Calculated properties

Al72O71N24Se (No. 8) was studied in DFT (r2SCAN), where its formation energy equals -2.74 eV/atom.
Within DFT (r2SCAN), Ti4BeN2 (No. 63) is found to have a formation energy of -1.28 eV/atom.
SrLaNiRuO6 (No. 7) was studied in DFT (r2SCAN), where its formation energy equals -2.32 eV/atom.
Cd2SnO4 (Pbam) was studied in DFT (r2SCAN), where its formation energy equals -1.55 eV/atom.
Bi16Mg7ScO48 (No. 69) was studied in r2SCANh, where its formation energy equals -1.40 eV/atom.
Within r2SCAN+U, orthorhombic La2CoO4 (Cmce) is found to have a formation energy of -3.03 eV/atom.
Within r2SCAN+rVV10, Sc5Te3 (P63/mcm) is found to have a formation energy of -0.95 eV/atom.
HeNb4Co6Si2 (No. 38) (spin-paired calculation) was studied in DFT (r2SCAN), where its formation energy equals -0.03 eV/atom.